Calculated properties

Calculations on CaTiIrO6 (space group P-31c) with r²SCAN yield a spin-orbit-corrected cohesive energy E_coh of 5.56 eV per atom.
With r2SCAN+rVV10, we obtain for TaO2Cl (space group Cmcm) a spin-orbit-corrected cohesive energy E_coh of 6.40 eV per atom.
Calculations on AlTaO4 (space group I41md) with r²SCAN yield a spin-orbit-corrected cohesive energy E_coh of 6.91 eV per atom.
With r²SCAN, we obtain for NbRh2Pt6 (space group C2/m) a spin-orbit-corrected cohesive energy E_coh of 5.64 eV per atom.
Calculations on HfCrFeAl (space group F-43m) with r²SCAN yield a spin-orbit-corrected cohesive energy E_coh of 4.65 eV per atom.
With r²SCAN, we obtain for lanthanum tungsten nitride (LaWN₃) (space group Pmc2₁, No. 26) a spin-orbit-corrected cohesive energy E_coh of 6.36 eV per atom.
With r2SCAN+rVV10, we obtain for K₃WO(SH)S₃ (space group Pmn2₁, No. 31) a spin-orbit-corrected cohesive energy E_coh of 4.13 eV per atom.
With r²SCAN, we obtain for Na4Pt3O8 (space group R-3m) a spin-orbit-corrected cohesive energy E_coh of 4.00 eV per atom.
With r²SCAN, we obtain for lutetium tantalate (LuTaO₄) (space group I4₁/a, No. 88) a spin-orbit-corrected cohesive energy E_coh of 7.35 eV per atom.
With r2SCAN+rVV10, we obtain for Y2HfS5 (space group Cmcm) a spin-orbit-corrected cohesive energy E_coh of 5.87 eV per atom.
Calculations on K₃Ir₂O₆ (space group R-3, No. 148) with r²SCAN yield a spin-orbit-corrected cohesive energy E_coh of 4.24 eV per atom.
With r²SCAN, we obtain for LaIrF₆ (space group Fm-3m, No. 225) a spin-orbit-corrected cohesive energy E_coh of 4.87 eV per atom.
Calculations on CaHf₇O₁₅ (space group P-1, No. 2) with r²SCAN yield a spin-orbit-corrected cohesive energy E_coh of 7.48 eV per atom.
Calculations on OsOF₃ (space group Cmcm, No. 63) with r2SCAN+rVV10 yield a spin-orbit-corrected cohesive energy E_coh of 4.52 eV per atom.
Calculations on Ta₂Ru₃Si₂ (space group R3m, No. 160) with r²SCAN yield a spin-orbit-corrected cohesive energy E_coh of 6.71 eV per atom.
With r²SCAN, we obtain for La₃Ta₂O₂N₅ (space group I4/mmm, No. 139) a spin-orbit-corrected cohesive energy E_coh of 6.83 eV per atom.